Computed values

With DFT (PBEsol), we obtain for Os on Mo(110) in pseudomorphic registry (remark: the same calculation in r2SCAN+rVV10 missed its lab check on wetting) an incremental formation energy per atom of layer 1 vs. unstrained bulk metal (negative values indicate wetting) of 0.31 eV, an energy change per atom on transferring metal from its unstrained bulk to monolayer 2 of 0.59 eV, an energy change per atom on transferring metal from its unstrained bulk to monolayer 3 of 0.42 eV, a surface energy change Δγ at 1 ML, with the film metal referenced to its bulk of 0.72 J m-2, an adsorption energy per atom of the first monolayer, free-atom reference (positive = exothermic) of 9.15 eV and a ΔE$_{bury}$ per atom (first ML beneath one substrate layer) of 0.28 eV.
Calculations on V on Mo(100) in pseudomorphic registry with rev-vdW-DF2 (remark: the same calculation in r2SCAN+rVV10 missed its lab check on wetting) yield an incremental formation energy per atom of layer 1 vs. unstrained bulk metal (negative values indicate wetting) of -0.43 eV, an energy change per atom on transferring metal from its unstrained bulk to monolayer 2 of -0.01 eV, an energy change per atom on transferring metal from its unstrained bulk to monolayer 3 of -0.16 eV, a surface energy change Δγ at 1 ML, with the film metal referenced to its bulk of -0.69 J m-2 and a ΔE$_{bury}$ per atom (first ML beneath one substrate layer) of 0.21 eV.
Calculations on Re on Ir(111) in pseudomorphic registry with rev-vdW-DF2 (remark: the same calculation in r2SCAN+rVV10 missed its lab check on wetting) yield an incremental formation energy per atom of layer 1 vs. unstrained bulk metal (negative values indicate wetting) of 0.11 eV, an energy change per atom on transferring metal from its unstrained bulk to monolayer 2 of -0.19 eV, an energy change per atom on transferring metal from its unstrained bulk to monolayer 3 of -0.03 eV, a surface energy change Δγ at 1 ML, with the film metal referenced to its bulk of 0.28 J m-2, an adsorption energy per atom of the first monolayer, free-atom reference (positive = exothermic) of 7.97 eV and a ΔE$_{bury}$ per atom (first ML beneath one substrate layer) of -0.75 eV.
Calculations on Ti on Pt(100) in pseudomorphic registry with RPBE (remark: the same calculation in r2SCAN+rVV10 missed its lab check on wetting) yield an incremental formation energy per atom of layer 1 vs. unstrained bulk metal (negative values indicate wetting) of -0.85 eV, an energy change per atom on transferring metal from its unstrained bulk to monolayer 2 of -0.22 eV, an energy change per atom on transferring metal from its unstrained bulk to monolayer 3 of 0.06 eV, a surface energy change Δγ at 1 ML, with the film metal referenced to its bulk of -1.71 J m-2, an adsorption energy per atom of the first monolayer, free-atom reference (positive = exothermic) of 5.66 eV and a ΔE$_{bury}$ per atom (first ML beneath one substrate layer) of -1.83 eV.
Calculations on pseudomorphic Ir on single-layer WSe$_{2}$ with DFT (PBEsol) (remark: the same calculation in r2SCAN+rVV10 missed its lab check on wetting) yield an incremental formation energy per atom of layer 1 vs. unstrained bulk metal (negative values indicate wetting) of 3.87 eV, an energy change per atom on transferring metal from its unstrained bulk to monolayer 2 of 0.69 eV, an energy change per atom on transferring metal from its unstrained bulk to monolayer 3 of 0.88 eV, a surface energy change Δγ at 1 ML, with the film metal referenced to its bulk of 6.69 J m-2 and an adsorption energy per atom of the first monolayer, free-atom reference (positive = exothermic) of 4.51 eV.
With r2SCAN+rVV10, we obtain for an epitaxial Rh film lattice-matched in plane to bare W-terminated WC(0001) (remark: this method missed its lab check on wetting) an incremental formation energy per atom of layer 1 vs. unstrained bulk metal (negative values indicate wetting) of -0.97 eV, an energy change per atom on transferring metal from its unstrained bulk to monolayer 2 of 0.52 eV, an energy change per atom on transferring metal from its unstrained bulk to monolayer 3 of 0.19 eV, a surface energy change Δγ at 1 ML, with the film metal referenced to its bulk of -2.12 J m-2 and an adsorption energy per atom of the first monolayer, free-atom reference (positive = exothermic) of 6.76 eV.
With r2SCAN+rVV10, we obtain for Pd on Nb(100) in pseudomorphic registry (remark: this method missed its lab check on wetting; this method wrongly makes the bulk metal magnetic) an incremental formation energy per atom of layer 1 vs. unstrained bulk metal (negative values indicate wetting) of -1.16 eV, an energy change per atom on transferring metal from its unstrained bulk to monolayer 2 of -0.21 eV, an energy change per atom on transferring metal from its unstrained bulk to monolayer 3 of 0.18 eV and a surface energy change Δγ at 1 ML, with the film metal referenced to its bulk of -1.72 J m-2.
Calculations on Ni on Pt(110) in pseudomorphic registry with RPBE (remark: the same calculation in r2SCAN+rVV10 missed its lab check on wetting) yield an incremental formation energy per atom of layer 1 vs. unstrained bulk metal (negative values indicate wetting) of -0.16 eV, an energy change per atom on transferring metal from its unstrained bulk to monolayer 2 of 0.54 eV, a surface energy change Δγ at 1 ML, with the film metal referenced to its bulk of -0.23 J m-2, an adsorption energy per atom of the first monolayer, free-atom reference (positive = exothermic) of 4.30 eV and a ΔE$_{bury}$ per atom (first ML beneath one substrate layer) of 0.15 eV.
Calculations on Fe on Rh(111) in pseudomorphic registry with DFT (PBEsol) (remark: the same calculation in r2SCAN+rVV10 missed its lab check on wetting) yield an incremental formation energy per atom of layer 1 vs. unstrained bulk metal (negative values indicate wetting) of 0.23 eV, a surface energy change Δγ at 1 ML, with the film metal referenced to its bulk of 0.60 J m-2, an adsorption energy per atom of the first monolayer, free-atom reference (positive = exothermic) of 5.42 eV and a ΔE$_{bury}$ per atom (first ML beneath one substrate layer) of -0.38 eV.
With RPBE, we obtain for Rh on Pt(100) in pseudomorphic registry (remark: the same calculation in r2SCAN+rVV10 missed its lab check on wetting) an incremental formation energy per atom of layer 1 vs. unstrained bulk metal (negative values indicate wetting) of 0.30 eV, a surface energy change Δγ at 1 ML, with the film metal referenced to its bulk of 0.60 J m-2, an adsorption energy per atom of the first monolayer, free-atom reference (positive = exothermic) of 4.69 eV and a ΔE$_{bury}$ per atom (first ML beneath one substrate layer) of -0.40 eV.
Calculations on Ru on Rh(100) in pseudomorphic registry with r2SCAN+rVV10 (remark: this method missed its lab check on wetting) yield an incremental formation energy per atom of layer 1 vs. unstrained bulk metal (negative values indicate wetting) of 0.48 eV, an energy change per atom on transferring metal from its unstrained bulk to monolayer 2 of -0.01 eV, an energy change per atom on transferring metal from its unstrained bulk to monolayer 3 of 0.17 eV, a surface energy change Δγ at 1 ML, with the film metal referenced to its bulk of 1.06 J m-2, an adsorption energy per atom of the first monolayer, free-atom reference (positive = exothermic) of 6.19 eV and a ΔE$_{bury}$ per atom (first ML beneath one substrate layer) of -0.51 eV.
Calculations on Pb on Mo(100) in pseudomorphic registry with rev-vdW-DF2 (remark: the same calculation in r2SCAN+rVV10 missed its lab check on wetting) yield an incremental formation energy per atom of layer 1 vs. unstrained bulk metal (negative values indicate wetting) of -1.09 eV, an energy change per atom on transferring metal from its unstrained bulk to monolayer 2 of 0.07 eV, a surface energy change Δγ at 1 ML, with the film metal referenced to its bulk of -1.77 J m-2 and a ΔE$_{bury}$ per atom (first ML beneath one substrate layer) of 3.49 eV.
With rev-vdW-DF2, we obtain for an epitaxial Ag film lattice-matched in plane to bare W-terminated WC(0001) (remark: the same calculation in r2SCAN+rVV10 missed its lab check on wetting) an incremental formation energy per atom of layer 1 vs. unstrained bulk metal (negative values indicate wetting) of -0.41 eV, an energy change per atom on transferring metal from its unstrained bulk to monolayer 2 of -0.08 eV, an energy change per atom on transferring metal from its unstrained bulk to monolayer 3 of -0.08 eV, a surface energy change Δγ at 1 ML, with the film metal referenced to its bulk of -0.90 J m-2 and an adsorption energy per atom of the first monolayer, free-atom reference (positive = exothermic) of 3.18 eV.
Calculations on pseudomorphic Mo on Ru(0001) with r2SCAN+rVV10 (remark: this method missed its lab check on wetting) yield an incremental formation energy per atom of layer 1 vs. unstrained bulk metal (negative values indicate wetting) of 0.22 eV, an energy change per atom on transferring metal from its unstrained bulk to monolayer 2 of 0.38 eV, an energy change per atom on transferring metal from its unstrained bulk to monolayer 3 of 0.45 eV, a surface energy change Δγ at 1 ML, with the film metal referenced to its bulk of 0.56 J m-2, an adsorption energy per atom of the first monolayer, free-atom reference (positive = exothermic) of 5.77 eV and a ΔE$_{bury}$ per atom (first ML beneath one substrate layer) of -0.28 eV.
Calculations on pseudomorphic Mo on Au(111) with rev-vdW-DF2 (remark: the same calculation in r2SCAN+rVV10 missed its lab check on wetting) yield an incremental formation energy per atom of layer 1 vs. unstrained bulk metal (negative values indicate wetting) of 1.58 eV, an energy change per atom on transferring metal from its unstrained bulk to monolayer 2 of -0.23 eV, an energy change per atom on transferring metal from its unstrained bulk to monolayer 3 of 0.46 eV, a surface energy change Δγ at 1 ML, with the film metal referenced to its bulk of 3.42 J m-2, an adsorption energy per atom of the first monolayer, free-atom reference (positive = exothermic) of 5.18 eV and a ΔE$_{bury}$ per atom (first ML beneath one substrate layer) of -0.83 eV.
Calculations on a coherently strained Fe film on fcc-Co(111) with DFT (PBEsol) (remark: the same calculation in r2SCAN+rVV10 missed its lab check on wetting; a layer relaxed to another structure in this method) yield an incremental formation energy per atom of layer 1 vs. unstrained bulk metal (negative values indicate wetting) of 0.22 eV, an energy change per atom on transferring metal from its unstrained bulk to monolayer 2 of 0.16 eV, a surface energy change Δγ at 1 ML, with the film metal referenced to its bulk of 0.67 J m-2, an adsorption energy per atom of the first monolayer, free-atom reference (positive = exothermic) of 5.44 eV and a ΔE$_{bury}$ per atom (first ML beneath one substrate layer) of -0.05 eV.